First-principles data

[GAM] Ga6PAs5 [Pm], Sn substituting for As (site 3 of 5), 1 in 10 (remark: doubtful: it includes the strain energy of another functional's geometry): ΔE_sub = 1.68 eV
[mBEEF] Fr2KAlCl6 [Fm-3m, #225], Sr atom occupying a K lattice site (SrK), 1 in every 4 substituted (remark: doubtful: it includes the strain energy of another functional's geometry): ΔE_sub = 1.36 eV
[HSE06] Hg2Zn2SeTe3 [Pm], Cl substituting for Se (site 1 of 2), 1 in 4 (remark: doubtful: it includes the strain energy of another functional's geometry): ΔE_sub = 0.69 eV
[HSE06] KTlI2 [R-3m], Cd substituting for Tl, 1 in 7: ΔE_sub = 1.46 eV